- RhAuSe$_2$ [P6$_3$/mmc, no. 194], under +4.5% shear between [0001] and [11$\bar{2}$0]: HSE06 hybrid DFT computed band gap 0.89 eV